Crystal  Space group  System  Functional  Remark  Result
InGaSeS2  Cmc21  at 600 K  r2SCAN+rVV10  -  κph 2.2 W/(m·K); phonon thermal conductivity of the isotopically pure crystal 2.2 W/(m·K); lattice thermal conductivity at a grain size of 100 nm 1.5 W/(m·K); lattice thermal diffusivity 1.3 mm²/s; CV 1.74 MJ/(m³ K); anharmonic phonon linewidth as a percentage of phonon frequency (weighted by heat capacity) 4.4
Ni9ZnO10  P-1  at 600 K  r2SCAN+U  -  a-axis lattice thermal conductivity 10 W/(m·K); b-direction phonon thermal conductivity kph 9.9 W/(m·K); lattice part of the thermal conductivity along c 8.8 W/(m·K)
ZnCu2O4  I41/amd  at 300 K  DFT (r2SCAN)  -  κph 24 W/(m·K); phonon thermal conductivity of the isotopically pure crystal 25 W/(m·K); lattice thermal conductivity at a grain size of 100 nm 15 W/(m·K); lattice thermal diffusivity 8.4 mm²/s; CV 2.85 MJ/(m³ K); anharmonic phonon linewidth as a percentage of phonon frequency (weighted by heat capacity) 1.2
Pt3FeO8  P63mc  at 300 K  DFT (r2SCAN)  -  a-axis lattice thermal conductivity 24 W/(m·K); b-direction phonon thermal conductivity kph 24 W/(m·K); lattice part of the thermal conductivity along c 9.2 W/(m·K)
InSeS  P21/c  at 600 K  r2SCAN+rVV10  -  a-axis lattice thermal conductivity 1.2 W/(m·K); b-direction phonon thermal conductivity kph 0.78 W/(m·K); lattice part of the thermal conductivity along c 1.2 W/(m·K)
BeHgS2  Pna21  at 600 K  DFT (r2SCAN)  -  κph 0.98 W/(m·K); phonon thermal conductivity of the isotopically pure crystal 0.98 W/(m·K); lattice thermal conductivity at a grain size of 100 nm 0.82 W/(m·K); lattice thermal diffusivity 0.48 mm²/s; CV 2.05 MJ/(m³ K); anharmonic phonon linewidth as a percentage of phonon frequency (weighted by heat capacity) 6.2
infinite-layer CuCaO2  -  at 300 K  DFT (r2SCAN)  -  κph 11 W/(m·K); phonon thermal conductivity of the isotopically pure crystal 11 W/(m·K); lattice thermal conductivity at a grain size of 100 nm 8.4 W/(m·K); lattice thermal diffusivity 3.6 mm²/s; CV 2.97 MJ/(m³ K); anharmonic phonon linewidth as a percentage of phonon frequency (weighted by heat capacity) 2.8
Ni2Hg2OF6  Fd-3m  at 300 K  r2SCAN+U  -  κph 3.4 W/(m·K); phonon thermal conductivity of the isotopically pure crystal 3.4 W/(m·K); lattice thermal conductivity at a grain size of 100 nm 2.5 W/(m·K); lattice thermal diffusivity 1.2 mm²/s; CV 2.83 MJ/(m³ K); anharmonic phonon linewidth as a percentage of phonon frequency (weighted by heat capacity) 3.2
Ru3YbBa4O12  Cm  at 300 K  DFT (r2SCAN)  -  a-axis lattice thermal conductivity 2.1 W/(m·K); b-direction phonon thermal conductivity kph 2.0 W/(m·K); lattice part of the thermal conductivity along c 2.0 W/(m·K)
wurtzite AlP  P63mc  at 600 K  DFT (r2SCAN)  -  a-axis lattice thermal conductivity 40 W/(m·K); b-direction phonon thermal conductivity kph 40 W/(m·K); lattice part of the thermal conductivity along c 38 W/(m·K)
tetrataenite (NiFe)  -  at 600 K  DFT (r2SCAN)  metallic, and in good metals electrons carry most of the heat; by PBEsol, their part is 270 W/(m K) at 300 K; the lattice part leaves out scattering by electrons, so may be too high  a-axis lattice thermal conductivity 20 W/(m·K); b-direction phonon thermal conductivity kph 20 W/(m·K); lattice part of the thermal conductivity along c 15 W/(m·K)
TiGd2O5  P21/c  at 300 K  DFT (r2SCAN)  -  a-axis lattice thermal conductivity 2.5 W/(m·K); b-direction phonon thermal conductivity kph 3.5 W/(m·K); lattice part of the thermal conductivity along c 2.7 W/(m·K)
W3CrS8  P-6m2  at 300 K  r2SCAN+rVV10  metallic, and in good metals electrons carry most of the heat; the lattice part leaves out scattering by electrons, so may be too high  κph 110 W/(m·K); phonon thermal conductivity of the isotopically pure crystal 140 W/(m·K); lattice thermal conductivity at a grain size of 100 nm 29 W/(m·K); lattice thermal diffusivity 56 mm²/s; CV 1.96 MJ/(m³ K); anharmonic phonon linewidth as a percentage of phonon frequency (weighted by heat capacity) 0.20
ZnGeAsP  R3m  at 600 K  DFT (r2SCAN)  metallic, and in good metals electrons carry most of the heat; the lattice part leaves out scattering by electrons, so may be too high  a-axis lattice thermal conductivity 12 W/(m·K); b-direction phonon thermal conductivity kph 12 W/(m·K); lattice part of the thermal conductivity along c 5.8 W/(m·K)
Al2InAs3  Cc  at 600 K  r2SCAN+rVV10  -  a-axis lattice thermal conductivity 9.6 W/(m·K); b-direction phonon thermal conductivity kph 8.1 W/(m·K); lattice part of the thermal conductivity along c 8.9 W/(m·K)
LuAlO3  Pnma  at 600 K  DFT (r2SCAN)  -  a-axis lattice thermal conductivity 4.9 W/(m·K); b-direction phonon thermal conductivity kph 5.4 W/(m·K); lattice part of the thermal conductivity along c 5.4 W/(m·K)